Simulation summary

- α-cristobalite SiO2(101) surface with 4.9 single silanol groups per nm², band of the bend of OH bonded to Hf and Si (one mode per cell) at the reacting site before the step O-HfCl3* + H2 → O-HfHCl2* + HCl (earlier: HfCl4 binds at O-H and loses Cl as HCl), 1.6 nm² supercell: r²SCAN+rVV10 (remark: such values missed their lab check in r2SCAN+rVV10) harmonic vibrational wavenumber ν̃ 1136 1/cm, harmonic frequency with H replaced by D 870 1/cm